{"formula": "gaseous LaCl3(NMe3)", "case": "name: trichloro(trimethylamine)lanthanum", "xc": "ωB97M-V//ωB97X-D3(BJ)", "nitrogen 2p content of the orbital vacated by vertical electron removal [%]": 44, "chlorine 3p content of the orbital vacated by vertical electron removal [%]": 23, "hydrogen 1s content of the orbital vacated by vertical electron removal [%]": 17, "carbon 2p content of the orbital vacated by vertical electron removal [%]": 7, "r_rms of the orbital vacated on vertical ionisation [Å]": 2.3}